Computed values

Sn3AuCa3Ge2(10-10) (space group P-62m), thickness t = 13.0 Å
functional: r2SCAN meta-GGA
work function: 3.04 eV

AuAgSr2O4 (space group C2/m)
functional: B3LYP
theoretical largest spacing between adjacent energy levels near the Fermi level: 2.936 eV
theoretical energy gap between occupied and unoccupied states: 2.936 eV

AlZnIr2, (110)-oriented film, thickness ≈ 13 Å, Co substituted for the outermost Ir
functional: GGA-PBEsol
mean NN distance: 2.517 angstrom
separation of the outermost nuclei along the surface normal: 10.73 angstrom
minimum distance d_min from a substitution site to any atom in the rest of the slab: 2.438 angstrom

AlScO3, (010)-oriented film, approximately 8 Å thick, indexed in the ordered unit cell, with Ga on the outermost Sc sites
functional: GGA-PBEsol
conduction band minimum below the vacuum level: 3.55 eV

Rh2CaGe2(100) (space group I4/mmm), thickness t = 8.2 Å
functional: r2SCAN-L
work function: 4.09 eV

Al2MgSe4 (space group R-3m), atomically thin sheet, 2 layers thick
functional: DFT-LDA
energy of cleavage: 0.13 J/m^2

Ni2SiO4 (space group Fd-3m), Fe substituting for Ni (Fe_Ni), 1-in-8 replacement
functional: r2SCAN+rVV10
remark: doubtful: it includes the strain energy of another functional's geometry
substitutional energy: -0.11 eV

ZnAuLa2Si2 (space group P-6m2), Y substituting for La (Y_La), 1-in-8 replacement
functional: r2SCAN meta-GGA
substitutional energy: 0.15 eV

CoUP2 (space group P4/nmm)
functional: SCAN+rVV10
net magnetization: 0.59 μB per atom

NbZrHf2S8 (space group Pm), atomically thin sheet, 2 layers thick
functional: r2SCAN+rVV10+SOC
work function: 5.54 eV

AgAuSc(110) (space group I4mm), thickness t = 12.4 Å
functional: GGA-PBEsol
work function: 4.22 eV

K2MgSnTe4 (space group I-42m)
functional: PET-OMat-S+D3(BJ) (machine-learned potential)
elastic stiffness c44: 10.36 GPa
Hill-averaged Poisson ratio: 0.250
polycrystalline longitudinal sound velocity: 2.843 km s⁻¹
speed of sound (shear waves, polycrystal): 1.641 km s⁻¹
Debye characteristic temperature from elastic data: 169.4 K

monoclinic TiNi(100), thickness t = 11.3 Å
functional: r2SCAN meta-GGA
work function: 3.11 eV

GaB4P4Sb (space group Imm2)
functional: HSE06 hybrid DFT
N(E) within ~0.4 eV of E_F: 0.010 states/eV per atom

ZnNiAs (space group P4/nmm), neutral Zn-on-Ni antisite (Zn_Ni), 24-site supercell, all Δμ = 0 relative to the elemental phases
functional: HSE06 hybrid DFT
remark: doubtful: it includes the strain energy of another functional's geometry
E_form: 0.96 eV

Fr2Se, (110)-oriented film, thickness ≈ 15 Å, K substituted for the outermost Fr
functional: HSE06 hybrid DFT
theoretical energy gap: 1.99 eV

AgRbC2(110) (space group P4/mmm), thickness t = 12.6 Å
functional: HSE06 hybrid DFT
mean NN distance: 1.936 angstrom
slab thickness d between the centres of the outermost atoms: 9.662 angstrom
shortest interatomic distance: 1.237 angstrom

BaCa6 (space group R-3), (10-10) surface, 14.2 Å film
functional: GGA-PBEsol
mean NN distance: 3.697 angstrom
slab thickness d between the centres of the outermost atoms: 12.92 angstrom
shortest interatomic distance: 3.627 angstrom

Co2NiSi3, (11-20) film, about 8 Å thick ({110} on the underlying cubic axes), with Mn for the outermost Co
functional: GGA-PBEsol
mean NN distance: 2.326 angstrom
separation of the outermost nuclei along the surface normal: 6.167 angstrom
minimum distance d_min from a substitution site to any atom in the rest of the slab: 2.268 angstrom

Y3ZnAl2 (space group P-3m1), (10-10) surface, 4.4 Å film
functional: r2SCAN meta-GGA
theoretical energy gap: 0.00 eV

Sc2Ir6B (space group Fm-3m), (111) surface, 9.2 Å film
functional: DFT-LDA
remark: doubtful: it includes the strain energy of another functional's geometry
surface energy per unit area: 3.03 J/m^2

VIr3 (space group Pm-3m), Pt substituting for Ir, 1 in 24
functional: HSE06 hybrid DFT
N(E) within ~0.4 eV of E_F: 0.366 states/eV per atom

VTi2ZrN4 (space group F222), neutral Ti-on-vanadium antisite (Ti_V), 32 atoms per supercell
functional: GGA-PBEsol
N(E) within ~0.4 eV of E_F: 0.491 states/eV per atom
spin polarization near the Fermi level: -0.88 %
net spin magnetization integrated over the cell: 0.144 μB
maximum local spin moment: 0.713 μB

ZrVMoGa4 (space group I-4m2)
functional: r2SCAN meta-GGA
crystal density: 7.832 g/cm³
mean NN distance: 2.595 angstrom
cell length a: 6.473 angstrom
cell length c: 5.232 angstrom
mean V–neighbor distance (10 nearest neighbors): 2.669 angstrom
mean Mo–neighbor distance (10 nearest neighbors): 2.669 angstrom

WTl2Br6(101) (space group I4/m), thickness t = 11.7 Å
functional: GGA-PBEsol
work function: 4.60 eV

GaSrSiH (space group P3m1)
functional: DFT-LDA
remark: doubtful: it includes the strain energy of another functional's geometry
heat of formation: -0.52 eV per atom

InCd2AgS4 (space group Cm), Br substituting for S (Br_S) (next to 1 Ag, 1 Cd and 2 In), 1-in-16 replacement
functional: HSE06 hybrid DFT
theoretical largest spacing between adjacent energy levels near the Fermi level: 0.921 eV
theoretical energy gap between occupied and unoccupied states: 0.000 eV

ordered HfSnS2.5Se1.5 (space group P3m1)
functional: rev-vdW-DF2
theoretical largest spacing between adjacent energy levels near the Fermi level: 0.565 eV
theoretical energy gap between occupied and unoccupied states: 0.565 eV

Zr2HfO (space group C2/c)
functional: r2SCAN meta-GGA
volume per atom: 17.7 A^3/atom

Fe5Pt2PdNi2 (space group P4mm), Mo substituting for Fe (next to 4 Fe and 8 Ni), 20% Mo
functional: r2SCAN meta-GGA
cell length a: 2.674 angstrom
cell length c: 18.45 angstrom
average distance from the dopant site to its 12 nearest neighbors: 2.658 angstrom
relative change in volume per atom: 2.637 %

MgS2(001) (space group Pa-3), thickness t = 9.1 Å
functional: HSE06 hybrid DFT
theoretical energy gap: 3.52 eV

rock-salt MgSe
functional: vdW-DF-cx
directionally averaged hole effective mass (harmonic mean): 0.358 mₑ
G_H: 44.41 GPa
Hill Young's modulus E_H: 107.3 GPa
elastic stiffness c11: 124.5 GPa
elastic stiffness c12: 29.64 GPa
elastic stiffness c44: 42.43 GPa